First-principles data

| Formula | Space group | Case | Theory | DOS within ~0.2 eV of EF [states/eV per atom] | E_strained − E_unstrained [meV atom⁻¹] | Half-trace of the in-plane stress tensor (compression negative) [GPa] |
|---|---|---|---|---|---|---|
| TiMoCo₆ | P-6m2, No. 187 | -1% (0001) biaxial strain | DFT (r2SCAN) | 0.777 | 4.098 | -5.731 |